a-InGaZnO4 model prepared by cooling at 270 K/ps, O atom (of a hydroxyl; neighbours Ga at 1.87 Å (which has 4 O), In at 2.14 Å (6 O); H at 1.022 Å; 1.02 Å from the defect) at interstitial H (charge +1; as a hydroxyl; nearest metals Ga at 2.3 Å, Zn at 2.5 Å, Zn at 2.7 Å, In at 2.8 Å and In at 3.5 Å) by r2SCAN (remark: not checked against measurements; a learned potential made the glass; includes a lasting rearrangement of the glass; without the cell's charged background, about 0.2 eV higher per unit of positive charge; with the core hole its sign may differ) → O 1s XPS binding energy shift (initial-state approximation) referenced to the mean of all O sites in the defect-free film 0.30 eV, initial-state O 1s core-level binding energy shift relative to the same atom in the defect-free structure 1.08 eV